Simulation summary

Q: What does DFT-r2SCAN give for FeCoAl2 [P4/mmm, No. 123]?
A: The shear modulus μ is 107 GPa, the Young's modulus (Y) is 250 GPa, the Poisson coefficient is 0.17, the calculated density is 5.95 g/cm^3, the K is 126 GPa and the elastic anisotropy index Aᵁ is 0.56.

Task: estimate the DFT-r2SCAN result for Y5Ge2O12 [C2/m, No. 12].
Answer: shear modulus μ 75.2 GPa, Young's modulus (Y) 196 GPa, Poisson coefficient 0.30, calculated density 5.38 g/cm^3, K 166 GPa and elastic anisotropy index Aᵁ 0.12

Q: What does r2SCAN+rVV10 give for La2ScAs2 [P4/mbm, No. 127]?
A: The shear modulus μ is 36.5 GPa, the Young's modulus (Y) is 93.8 GPa, the Poisson coefficient is 0.29, the calculated density is 6.09 g/cm^3, the K is 73.1 GPa and the elastic anisotropy index Aᵁ is 0.70.

Task: estimate the DFT-r2SCAN result for Li5SbO5 [C2/m, No. 12].
Answer: shear modulus μ 71.8 GPa, Young's modulus (Y) 175 GPa, Poisson coefficient 0.22, calculated density 3.69 g/cm^3, K 102 GPa and elastic anisotropy index Aᵁ 0.42

Task: estimate the DFT-r2SCAN result for Ba3SrTe2O9 [P-3m1, No. 164].
Answer: shear modulus μ 54.8 GPa, Young's modulus (Y) 140 GPa, Poisson coefficient 0.28, calculated density 6.19 g/cm^3, K 103 GPa and elastic anisotropy index Aᵁ 0.63

Q: What does DFT-r2SCAN give for BaPd2Ge2 [Cmcm, No. 63]?
A: The shear modulus μ is 23.8 GPa, the Young's modulus (Y) is 62.6 GPa, the Poisson coefficient is 0.31, the calculated density is 7.07 g/cm^3, the K is 52.1 GPa and the elastic anisotropy index Aᵁ is 4.6.

Q: What does DFT-r2SCAN give for Zr6Sb2N [C2/m, No. 12]?
A: The shear modulus μ is 59.7 GPa, the Young's modulus (Y) is 155 GPa, the Poisson coefficient is 0.30, the calculated density is 7.29 g/cm^3, the K is 128 GPa and the elastic anisotropy index Aᵁ is 0.28.

Q: What does DFT-r2SCAN give for TaRh2Ir [P4/mmm, No. 123]?
A: The shear modulus μ is 185 GPa, the Young's modulus (Y) is 462 GPa, the Poisson coefficient is 0.25, the calculated density is 16.5 g/cm^3, the K is 308 GPa and the elastic anisotropy index Aᵁ is 0.30.

Task: estimate the DFT-r2SCAN result for Y4Pd12Zn [Im-3m, No. 229].
Answer: shear modulus μ 42.4 GPa, Young's modulus (Y) 115 GPa, Poisson coefficient 0.36, calculated density 9.56 g/cm^3, K 137 GPa and elastic anisotropy index Aᵁ 0.01

Q: What does DFT-r2SCAN give for trigonal V6C5?
A: The shear modulus μ is 186 GPa, the Young's modulus (Y) is 447 GPa, the Poisson coefficient is 0.20, the calculated density is 5.69 g/cm^3, the K is 250 GPa and the elastic anisotropy index Aᵁ is 0.04.

Q: What does DFT-r2SCAN give for Y2Cu2P3 [C2/m, No. 12]?
A: The shear modulus μ is 61.8 GPa, the Young's modulus (Y) is 155 GPa, the Poisson coefficient is 0.25, the calculated density is 5.26 g/cm^3, the K is 103 GPa and the elastic anisotropy index Aᵁ is 0.29.

Q: What does DFT-r2SCAN give for La8Ag2Zn [C2/m, No. 12]?
A: The shear modulus μ is 13.5 GPa, the Young's modulus (Y) is 35.4 GPa, the Poisson coefficient is 0.31, the calculated density is 6.65 g/cm^3, the K is 31.5 GPa and the elastic anisotropy index Aᵁ is 1.0.

Task: estimate the DFT-r2SCAN result for Ti2AgC [P63/mmc, No. 194].
Answer: shear modulus μ 64.2 GPa, Young's modulus (Y) 166 GPa, Poisson coefficient 0.29, calculated density 6.34 g/cm^3, K 131 GPa and elastic anisotropy index Aᵁ 1.4

Q: What does DFT-r2SCAN give for LaPd2GeSb [P4/nmm]?
A: The shear modulus μ is 36.5 GPa, the Young's modulus (Y) is 98.5 GPa, the Poisson coefficient is 0.35, the calculated density is 8.60 g/cm^3, the K is 110 GPa and the elastic anisotropy index Aᵁ is 0.10.

Task: estimate the DFT-r2SCAN result for Sc2Pd8Te [P4/mmm, No. 123].
Answer: shear modulus μ 58.0 GPa, Young's modulus (Y) 154 GPa, Poisson coefficient 0.33, calculated density 9.65 g/cm^3, K 147 GPa and elastic anisotropy index Aᵁ 0.47

Measurements on MnP4 (C2/c) find a density of 4.082 g/cm³ (monoclinic 8-layer (8L), 298 K, X-ray density).
Q: What does DFT-r2SCAN give for 8-manganese tetraphosphide?
A: The shear modulus μ is 126 GPa, the Young's modulus (Y) is 293 GPa, the Poisson coefficient is 0.16, the calculated density is 4.11 g/cm^3, the K is 142 GPa and the elastic anisotropy index Aᵁ is 0.26.